First-principles data

[detailed balance with unit sticking on r2SCAN+rVV10//rev-vdW-DF2] MoF4 adsorbed on Mo(321) (remark: the same calculation in rev-vdW-DF2 missed its lab check on binding energies; some starts fell apart, so it may be short-lived): base-10 logarithm of the desorption rate constant in s⁻¹ at 200 °C = -38.8, base-10 logarithm of the desorption rate constant in s⁻¹ at 300 °C = -28.7, base-10 logarithm of the desorption rate constant in s⁻¹ at 400 °C = -21.6